DFT-PBEsol predicts that HfMo₃Zr₂C₂N₄ (Amm2) (remark: doubtful: the cell and its end members may not have kept one structure) has a formation energy referenced to the I4/mmm phases of Hf₂ZrCN₂ and Mo₂ZrCN₂ of -4.392 meV/atom.